- TiGeTe6 in C2/m, no. 12, isolated sheet, 1L: optB86b-vdW ionization energy 4.91 eV
- copper indium sulfide (CuInS2) in R3m, no. 160, (11-20) surface plane, 9.7 Å thin film: r2SCAN ionization energy 4.72 eV; vs experiment: CuInS2 (I-42d): ionisation energy = 5.05 eV
- Y4N2STe2(1 1 0) slab in C2/m, no. 12, 11.1 Å thin film: vdW-DF-cx ionization energy 4.56 eV
- MgHg2Zn2Te5(11-20) slab in R3m, no. 160, 4.5 Å thin film: r2SCAN ionization energy 5.59 eV
- Al5PSb4 in R3m, (11-20) surface, 6.4 Å film: r2SCAN ionization energy 5.27 eV
- Ag2TeS in Cmc21, (100) surface, 8.9 Å film: r2SCAN ionization energy 5.07 eV
- bismuth selenobromide (BiSeBr) in P63mc, no. 186, isolated sheet, 1L: rev-vdW-DF2 (remark: doubtful) ionization energy 6.71 eV
- strontium disulfide (SrS2) in C2/c, no. 15, (0 1 0) surface plane, 11.2 Å thin film: PBEsol ionization energy 4.23 eV
- SrSiV2O8(10-10) slab in P-3, no. 147, 13.8 Å thin film: BEEF-vdW ionization energy 8.57 eV
- SnAu2F8 in P-1, no. 2, isolated sheet, 1L: OFR2 ionization energy 8.73 eV
- Sr2AsCl in R-3m, (11-20) surface, 8.9 Å film: HISS ionization energy 3.98 eV
- CdZn3S2Te2(11-20) slab in P3m1, no. 156, 8.3 Å thin film: PBEsol ionization energy 5.51 eV
- beta-BiFeO3 in Pnma, (100) surface, 11.1 Å film: HSE06 (remark: not the ground state) ionization energy 6.11 eV
- Cd4HgSTe4 in R3m, (11-20) surface, 4.5 Å film: LDA ionization energy 5.59 eV
- Ga2AlNP2(1 0 0) slab in I-4m2, no. 119, 7.3 Å thin film: HISS ionization energy 5.91 eV
- Ge5Si4C(11-20) slab in R3m, no. 160, 7.6 Å thin film: HSE06 ionization energy 4.88 eV